wurtzite GaN (#186), substitutional F on the N site neighboring substitutional Mn on the Ga site, charge +1, spin 5/2, about Cs symmetry, nucleus: Ga with 4 N at 1.92 to 1.96 Å, 3.08 Å from the atom with the most spin, mean of 2 alike; r²SCAN on HSE06 geometries (remark: the isotropic part lacks core polarization; in a test radical the isotropic part was over 25% off the all-electron value); Fermi contact term for ⁶⁹Ga: 7.45 MHz; ⁶⁹Ga anisotropic hyperfine parameter b (A∥ = a + 2b): 0.67 MHz